DFT results

Formula	System	Functional	Remark	Result
amorphous InGaZnO4 with a surface OH density of 6.9 nm⁻²	O atom (bonded to O, and to O of the surface) of intact adsorbed O3, adsorbed at an areal density of 0.86/nm²	r²SCAN ΔSCF on r²SCAN+rVV10 geometries	its lab check passed, but had no case like this; one small patch, and a learned potential made the glass; the surface is metastable, as it has a lower form; a bond of the surface opens; less sure, as electrons probably drifted into a level that the hole pulls down	core-level O 1s binding energy (from the vacuum level of the adsorbate-free surface, calibrated to one measured line) 539.14 eV; core-level O 1s binding-energy shift (relative to the substrate's own line) 4.59 eV; final-state (screening) part of the O 1s shift (relative to the substrate's own line) 0.54 eV
α-quartz SiO2(0001), 9.7 geminal silanols/nm², after 9.7 OH/nm² were exchanged for F	reaction OH(surface) + HF(g) → F(surface) + H2O(g), surface area of 1.44 nm² per cell	HSE06//r²SCAN+rVV10	not checked against measurements	mean reaction energy (from zero up to this coverage) -0.23 eV; mean reaction energy (from 6.3 per nm² up to this coverage) -0.24 eV